Calculated properties

* Zr5Sn4 (space group P6_3/mcm), after r2SCAN structural relaxation: r2SCAN + Boltzmann transport with a constant mean free path (remark: this method missed its lab check; the bands' parts of the mean Hall coefficient nearly cancel, so unequal scattering could change even its sign; so anisotropic that a polycrystal's value can lie far from the mean) ordinary R_H (B ∥ a, B → 0, 295 K) 1.92 ×10⁻¹⁰ m³/C, ordinary part of the weak-field Hall coefficient at 295 K for H//c (R_H < 0 if electron-like) 6.54 ×10⁻¹⁰ m³/C, low-field ordinary Hall constant at 295 K, averaged over field directions (positive if hole-like) 3.46 ×10⁻¹⁰ m³/C
* zinc blende Al0.83Sc0.17N doped with 2.08% Lu on the cation sites, stress-free, Al39Sc8LuN48 SQS supercell, one configuration: r2SCAN+rVV10 Bader charge of Al (average) 2.49 e, Bader charge of Sc (average) 1.86 e, Bader charge of Lu (average) 1.90 e, Bader charge of N (average) -2.37 e
* bare Pt(111) facet, reaction Mo(CO)6 → Mo(CO)5* + CO* (dissociative adsorption), 1.07 nm² simulation cell: r2SCAN+rVV10 (remark: its electronic state is in doubt) zero-point energy correction to the activation energy from the adsorbed state -0.01 eV, zero-point vibrational energy (ZPVE) correction to the TS energy, relative to the separated reactants 0.00 eV, ZPE correction to the adsorption energy of the unreacted adsorbed state 0.01 eV, ZPE(product) − ZPE(separated reactants) -0.02 eV
* TS for gas-phase protolytic ligand exchange between MoF6 and (CH3)3CNH2 forming Mo((CH3)3CNH)F5 with release of HF, on the S = 0 spin surface: ωB97X-D3(BJ) imaginary frequency magnitude 257 cm^-1, Hirshfeld charge of the first reactant fragment -0.14 e
* amorphous Si3N4 with 4.3 NH2 and 4.3 NH per nm², MoCl5 adsorbed on a full inhibitor layer of dichlorodimethylsilane (bound by SiMe2Cl2 + H* → SiC2H6Cl* + HCl; 2.6 per nm²), less one molecule per cell,, 1.16 nm² cell: transition-state theory on HSE06-D3(BJ)//r2SCAN+rVV10 (remark: not checked against measurements; one patch of a glass that a learned potential made; the slab has a lower form; with estimated vibrations) Arrhenius activation energy of molecular desorption at 400 °C 1.38 eV, common logarithm of k_des in s⁻¹ for the molecularly adsorbed species leaving intact at 250 °C 5.7, common logarithm of k_des in s⁻¹ for the molecularly adsorbed species leaving intact at 400 °C 8.7, common logarithm of k_des in s⁻¹ for the molecularly adsorbed species leaving intact at 550 °C 10.6
* Rh(111) with 1.0 Cl/nm² on the terrace, etch step *RhCl + *Cl → RhCl2(g) (the Rh is an adatom, and takes Cl from the terrace), in-plane supercell area: 0.99 nm2: rev-vdW-DF2//r2SCAN+rVV10 (remark: not checked against measurements; a higher saddle may lie on the way; its electronic state is in doubt; r2SCAN+rVV10's magnetism here may be an artefact) barrier height 0.09 eV, reverse barrier from the adsorbed products 0.27 eV
* polar Pca2_1 Hf0.5Zr0.5O2(001) slab between the (110) faces of two molybdenum electrodes shorted together, 8 cation planes thick, ordered alloy, bcc Mo strained to fit the film, abrupt single-domain model, polarization counted from cubic fluorite, with 1/2 O removed for each outermost cation at its top interface, polarized away from the top interface, planes counted from the interface that the polarization points away from: r2SCAN+rVV10 (remark: not checked against measurements) mean cation Bader charge q_Bader in cation plane 1 2.28 e, mean cation Bader charge q_Bader in cation plane 2 2.67 e, mean cation Bader charge q_Bader in cation plane 3 2.67 e, mean cation Bader charge q_Bader in cation plane 4 2.67 e, mean cation Bader charge q_Bader in cation plane 5 2.67 e, mean cation Bader charge q_Bader in cation plane 6 2.67 e
* monoclinic HfO2 (space group P21/c), interstitial Ti, charge +2, atom: Hf with 7 O at 2.07 to 2.25 Å and 1 Ti at 2.53 Å, 2.5 Å from the defect: DFT-r2SCAN (remark: the ground state's spin is unsure) ground-state Bader charge of Hf 2.46 e, Bader charge difference Δq of Hf (defective minus pristine crystal) -0.19 e